DFT results

Calculations on rhombohedral SrHfN2 [R-3m] (in the CaHfN2 lattice) with DFT-PBEsol (remark: doubtful: two programs disagree under PBEsol) yield a calculated VBM–CBM gap of 0.14 eV.